Computed values

* Ga segregated at the Σ5 (210)[001] symmetric tilt grain boundary in fcc Al, Γ = 1/0.89 atoms/nm²: RPBE (remark: the same calculation in r2SCAN missed its lab check) E_seg,min (from a bulk Al substitutional site, negative if bound) -0.20 eV